Simulation summary

PET-OMat-S (machine-learned potential) predicts that the (1 0 0) face of orthorhombic PtUGe in Imm2 (film thickness 4.3 Å) has a surface energy of 1.27 J/m².
DFT (LDA) predicts that the (112̄0) face of trigonal Ba₂NH in P3̄m1 (film thickness 3.9 Å) (remark: doubtful: it includes the strain energy of another functional's geometry) has a surface energy of 0.49 J/m².
hybrid DFT (HSE06) predicts that the (112̄0) face of rhombohedral AlYCO in R3̄m (film thickness 3.4 Å) has a surface energy of 1.50 J/m².
MACE-MPA-0 (machine-learned potential) gives the (101̄0) face of trigonal Fe₃CrSb₄ in P3̄m1 (film thickness 10.2 Å) a surface energy of 0.90 J/m².
hybrid DFT (HSE06) predicts that the (0 1 0) face of orthorhombic ordered Cd₀.₅Zn₀.₅O in Cmc2₁ (film thickness 6.3 Å) has a surface energy of 1.04 J/m².
N12 predicts that the (001) surface of Y2CoAl4Ge2 in I4/mmm (9.7 Å film) has a surface energy of 1.18 J/m².
vdW-DF3-opt1 gives the (110) surface of RuIrCuAl in P4mm (6.1 Å film) (remark: doubtful: it includes the strain energy of another functional's geometry) a surface energy of 2.36 J/m².
DFT (r2SCAN) gives the (0 0 1) face of tetragonal VTlK₂Se₄ in I4̄2m (film thickness 11.4 Å) a surface energy of 0.21 J/m².